First-principles data

crystal, space group, functional, bulk modulus [GPa]
pilsenite (Bi4Te3), R-3m, DFT-PBEsol, 41
calcium indium selenide (CaInSe2), No. 123, PET-OMAD-S (machine-learned potential), 50
Nb6CN5, No. 187, PET-OMat-S (machine-learned potential), 305
intermetallic AgInSn2, No. 123, PET-OMat-S (machine-learned potential), 42
potassium titanium oxide (KTiO3), No. 12, DFT-PBEsol, 111
RbLiZnSe2, I-4m2, DFT-PBEsol, 29
MgV2S4O2, Cm, DFT-PBEsol, 25
intermetallic TiTaMoRh, No. 216, PET-OMAD-S (machine-learned potential), 207